First-principles data

Task: estimate the DFT (r2SCAN) result for monoclinic Au2 Pb2 Pd1 (space group C2/c, monoclinic).
Answer: phonon-limited resistivity at 300 K along the best direction in r2SCAN 28.18 μΩ cm, ratio of the highest to the lowest resistivity by direction in r2SCAN 1.30, phonon-limited resistivity at 77 K by Ziman's formula in r2SCAN 7.84 μΩ cm, rise of the phonon-limited resistivity with temperature at 300 K in r2SCAN 0.337 % per K, Drude lifetime of the electrons at 300 K in r2SCAN 6.0 fs and plasma energy in r2SCAN 4.95 eV